Simulation summary

With DFT (r2SCAN), we obtain for ZrNb5C5 (space group C2/m, No. 12) a Fermi-level density of states of 0.33 per eV per atom.
Calculations on CaAu4Zn (space group Cmcm) with DFT (r2SCAN) yield a Fermi-level density of states of 0.35 per eV per atom.
Calculations on Hf3Al2N (space group P4132, No. 213) with DFT (r2SCAN) yield a Fermi-level density of states of 0.57 per eV per atom.
With DFT (r2SCAN), we obtain for BaOs2P2 (space group I4/mmm, No. 139) a Fermi-level density of states of 0.34 per eV per atom.
With DFT (r2SCAN), we obtain for PtCu3Au4 (space group C2/m, No. 12) a Fermi-level density of states of 0.30 per eV per atom.
Calculations on LaMgInSn (space group Pmmm) with DFT (r2SCAN) yield a Fermi-level density of states of 0.44 per eV per atom.
With DFT (r2SCAN), we obtain for La5Ru2Au2 (space group Cmce, No. 64) a Fermi-level density of states of 0.52 per eV per atom.
Calculations on Mn7Pd9 (space group I4/mmm, No. 139) with DFT (r2SCAN) yield a Fermi-level density of states of 0.25 per eV per atom.
With DFT (r2SCAN), we obtain for La2AgAu3 (space group Fmmm, No. 69) a Fermi-level density of states of 0.74 per eV per atom.
With DFT (r2SCAN), we obtain for CaY2SnC (space group P4/mmm, No. 123) a Fermi-level density of states of 0.086 per eV per atom.
With DFT (r2SCAN), we obtain for Y2CoZn (space group P21/m, No. 11) a Fermi-level density of states of 0.72 per eV per atom.
With DFT (r2SCAN), we obtain for Mo2Fe6P3 (space group Pmmn, No. 59) a Fermi-level density of states of 0.56 per eV per atom.